Q: What does AM05 give for a neutral missing Si atom (V_Si) in hafnon (HfSiO4) (36-atom supercell, referenced to the pure elements) (remark: doubtful: it includes the strain energy of another functional's geometry)?
A: The ΔEf is 15.21 eV.

Task: estimate the PBE+D3(BJ) result for monoclinic HfSnS4 (C2/m) (remark: doubtful).
Answer: near-Fermi-level density of states (DOS, window half-width ≈ 0.2 eV) 0.070 states/eV per atom

Q: What does GGA-PBEsol give for a neutral Nb-on-Al antisite in Nb3AlC2 (P63/mmc) (48-atom cell)?
A: The near-Fermi-level density of states (DOS, window half-width ≈ 0.4 eV) is 0.355 states/eV per atom.

Task: estimate the GGA-PBEsol result for an ultrathin sheet of ordered W0.5Mo0.5Se2.
Answer: a-axis length 3.268 Å, unit-cell parameter b 5.660 Å, mean NN distance 2.517 Å, separation of the outermost nuclei along the surface normal 3.338 Å and average distance from Mo to its 6 nearest neighbors 2.517 Å

Task: estimate the PET-OMat-S (machine-learned potential) result for Sc2Nb2AuAg (Cm).
Answer: bulk modulus B0 103 GPa

Q: What does r²SCAN give for the (010) face of monoclinic WMo2 (C2/m) (film thickness 4.4 Å)?
A: The near-Fermi-level density of states (DOS, window half-width ≈ 0.2 eV) is 0.989 states/eV per atom.

Task: estimate the rSCAN result for the (11-20) face of trigonal PbSiC2 (P3m1) (film thickness 3.4 Å) (remark: doubtful: it includes the strain energy of another functional's geometry).
Answer: surface energy γ 0.95 J/m²

Q: What does LDA give for the (11-20) surface of Hg2STe (R3m) (6.6 Å film)?
A: The electron affinity χ is 4.49 eV.